| Compound | System | Theory | Remark | Intrinsic coercive field from the path's steepest slope (forward) [MV/cm] | Intrinsic coercive field from the path's steepest slope (backward) [MV/cm] |
|---|---|---|---|---|---|
| polar orthorhombic (Pca21) Hf0.5Zr0.5O2 with Ce on 6.25% of the cation sites | (111) film at 0% biaxial strain, one quasi-random Hf15Zr15Ce2O64 cell, uniform polarization reversal with oxygen crossing the cation planes, through Pbcm | PBEsol | the same calculation in r2SCAN+rVV10 missed its lab check; real films switch at far lower fields | 15.9 | 16.1 |
| polar orthorhombic (Pca21) HfO2 with Y on 3.12% of the cation sites and Nb on 3.12% of the cation sites | stress-free, one quasi-random Hf30YNbO64 cell, uniform polarization reversal through the tetragonal structure | LDA | the same calculation in r2SCAN+rVV10 missed its lab check; real films switch at far lower fields | 17.6 | 17.6 |
| polar orthorhombic (Pca21) HfO2 with Sn on 3.12% of the cation sites and uncompensated vacancies on 1.56% of the O sites | stress-free, one quasi-random Hf31SnO63 cell, uniform polarization reversal with the polar and spacer layers swapping roles | LDA | the same calculation in r2SCAN+rVV10 missed its lab check; another path to the same state is lower; real films switch at far lower fields | 20.9 | 18.0 |
| cerium-doped Hf0.5Zr0.5O2 in the polar Pca2_1 phase, Ce on 12.5% of cation sites | unstressed, one Hf14Zr14Ce4O64 SQS, uniform polarization inversion, SA-type oxygen displacement across the cation planes, Pbcm structure on the path | r²SCAN | the same calculation in r2SCAN+rVV10 missed its lab check; real films switch at far lower fields | 15.1 | 15.2 |
| germanium-doped ZrO2 in the polar Pca2_1 phase, Ge on 6.25% of cation sites | (111) layer under equibiaxial strain of -1%, one Zr30Ge2O64 special quasi-random cell, domain-wall-free polarization reversal through the tetragonal phase | PBEsol | the same calculation in r2SCAN+rVV10 missed its lab check; real films switch at far lower fields | 8.9 | 7.9 |
| Mg and Hf co-doped wurtzite AlN (8.33% and 8.33% of cation sites, respectively) | zero stress, single Al40Mg4Hf4N48 SQS, homogeneous polarization switching via the nonpolar h-BN-like phase | r²SCAN | the same calculation in r2SCAN+rVV10 missed its lab check; real films switch at far lower fields | 22.5 | 21.3 |
| wurtzite GaN with Mg on 4.17% of the cation sites and Si on 4.17% of the cation sites | stress-free, one quasi-random Ga44Mg2Si2N48 cell, uniform polarization reversal through the layered hexagonal structure | LDA | the same calculation in r2SCAN+rVV10 missed its lab check; real films switch at far lower fields | 42.3 | 42.7 |
| polar orthorhombic (Pca21) Hf0.5Zr0.5O2 with Nb on 12.5% of the cation sites and N on 6.25% of the anion sites | stress-free, one quasi-random Hf14Zr14Nb4O60N4 cell, uniform polarization reversal with the polar and spacer layers swapping roles | r2SCAN+rVV10 | this method missed its lab check; another path to the same state is lower; real films switch at far lower fields | 14.4 | 11.4 |
| titanium-doped ZrO2 in the polar Pca2_1 phase, Ti on 6.25% of cation sites | uniform switching with polar-spacer interchange, (001) film, ε_biax = +3%, one quasirandom Zr30Ti2O64 cell | r2SCAN+rVV10 | this method missed its lab check; the path passes a structure below both polar states; real films switch at far lower fields | 25.9 | 24.2 |
| Zn and Si co-doped wurtzite AlN (16.7% and 16.7% of cation sites, respectively) | zero stress, single Al32Zn8Si8N48 SQS, homogeneous polarization switching via the nonpolar h-BN-like phase | r²SCAN | the same calculation in r2SCAN+rVV10 missed its lab check; real films switch at far lower fields | 42.0 | 41.8 |
| polar orthorhombic (Pca21) ZrO2 with Ba on 3.12% of the cation sites and compensating vacancies on 1.56% of the O sites | (001) film at +1% biaxial strain, one quasi-random Zr31BaO63 cell, uniform polarization reversal with oxygen crossing the cation planes, through Pbcm | r2SCAN+rVV10 | this method missed its lab check; real films switch at far lower fields | 14.2 | 14.1 |
| polar orthorhombic (Pca21) Hf0.5Zr0.5O2 with Gd on 12.5% of the cation sites and compensating vacancies on 3.12% of the O sites | stress-free, one quasi-random Hf14Zr14Gd4O62 cell, uniform polarization reversal with oxygen crossing the cation planes, through Pbcm | r²SCAN | the same calculation in r2SCAN+rVV10 missed its lab check; real films switch at far lower fields | 21.4 | 30.4 |